Calculated properties

According to MACE-MPA-0 (machine-learned potential), rhombohedral GaCo₄Mn₂Ge (R3̄m) has an average volume per atom of 11.8 A^3/atom.